1. ammonium tetraborohydridoaluminate [Fddd]: r²SCAN+rVV10 constant-volume specific heat (Cv, 298 K) 2.27 J/(g K)
2. olivine-type SnCa<sub>2</sub>S<sub>4</sub>, hole transport: r²SCAN + SOC Seebeck coefficient at 900 K and a carrier concentration of 1e+18 cm⁻³ 736 uV/K, Seebeck coefficient at 900 K and a carrier concentration of 1e+19 cm⁻³ 537 uV/K, Seebeck coefficient at 900 K and a carrier concentration of 1e+20 cm⁻³ 341 uV/K, Seebeck coefficient at 900 K and a carrier concentration of 1e+21 cm⁻³ 155 uV/K
3. PtGeS [Pca2<sub>1</sub>]: r²SCAN static dielectric constant κ 20.7
4. half-Heusler IrHfSb, negative charge carriers (e⁻): HSE06 + SOC Seebeck coefficient at 600 K and a carrier concentration of 1e+18 cm⁻³ -439 uV/K, Seebeck coefficient at 600 K and a carrier concentration of 1e+19 cm⁻³ -249 uV/K, Seebeck coefficient at 600 K and a carrier concentration of 1e+20 cm⁻³ -113 uV/K, Seebeck coefficient at 600 K and a carrier concentration of 1e+21 cm⁻³ -122 uV/K